Computed values

freestanding HfO2 membrane with (011) faces and 8 cation layers, derived from the polar oIII polymorph (Pca2_1), polar axis c, at +1.5% biaxial strain, bare by r2SCAN+rVV10 (remark: not checked against measurements; it may have no barrier to the lower form; only metastable) → mean bond length in cation plane 1 from the P+ surface 2.073 Å, mean bond length in cation plane 2 from the P+ surface 2.143 Å, mean bond length in cation plane 3 from the P+ surface 2.106 Å, mean bond length in cation plane 4 from the P+ surface 2.106 Å, mean bond length in cation plane 5 from the P+ surface 2.119 Å, mean bond length in cation plane 6 from the P+ surface 2.129 Å
a free-standing (101) film of 6 cation layers cut from polar orthorhombic (Pca21) ZrO2, polar axis c, 1×2 cell, with 1 × (O²⁻ added on the positive face and O²⁻ taken off on the negative face) per 74 Å² cell by r2SCAN+rVV10 (remark: not checked against measurements) → mean bond length in cation plane 1 from the P+ surface 2.085 Å, mean bond length in cation plane 2 from the P+ surface 2.161 Å, mean bond length in cation plane 3 from the P+ surface 2.150 Å, mean bond length in cation plane 4 from the P+ surface 2.148 Å, mean bond length in cation plane 5 from the P+ surface 2.134 Å, mean bond length in cation plane 6 from the P+ surface 2.075 Å